First-principles data

Q: What does r2SCAN give for SrHf(AsO₄)₂ (P3̄)?
A: The calculated least direct gap with spin-orbit coupling is 4.73 eV.

Task: estimate the r2SCAN+rVV10 result for C₆H₆ClN₃ (P2₁/c).
Answer: electrons per atom (filled shells, C 2p) 2.5, band centre from the valence band top (filled shells, C 2p) -5.36 eV, electrons per atom (filled shells, H 1s) 0.6, band centre from the valence band top (filled shells, H 1s) -6.77 eV, electrons per atom (filled shells, N 2p) 3.6 and band centre from the valence band top (filled shells, N 2p) -4.97 eV

Task: estimate the r2SCAN result for La₂Cu₆P₅ (I4/mmm).
Answer: bulk modulus 106 GPa

Q: What does r2SCAN+rVV10 give for Tl₂US₄ (Pbam)?
A: The electron mass (along c) is 1.2 m_e and the electron mass (along a) is 32 m_e.

Task: estimate the r2SCAN result for Ta₄NiAl (P4/mcc).
Answer: mean interband ε2 from 800 to 2500 nm 42

Q: What does r2SCAN give for CaCuZn (Imm2)?
A: The plasma frequency is 4.87 eV, the rms Fermi velocity is 6.04 ×10⁵ m/s, the resistivity times mean free path is 13.5 ×10⁻¹⁶ Ω m², the lowest plasma frequency is 4.11 eV, the highest plasma frequency is 6.07 eV and the resistivity times mean free path along best axis is 9.13 ×10⁻¹⁶ Ω m².

Task: estimate the r2SCAN+rVV10 result for La₆GaSb₂ (P6̄2m).
Answer: electrons per atom (filled shells, Ga 4p) 2.2, band centre from the Fermi level (filled shells, Ga 4p) -1.21 eV, electrons per atom (filled shells, Sb 5s) 1.5, band centre from the Fermi level (filled shells, Sb 5s) -9.39 eV, electrons per atom (filled shells, Sb 5p) 3.7 and band centre from the Fermi level (filled shells, Sb 5p) -2.72 eV

Task: estimate the r2SCAN result for TaCoIr (P63/mmc).
Answer: largest spin moment within a sphere 0.98 μB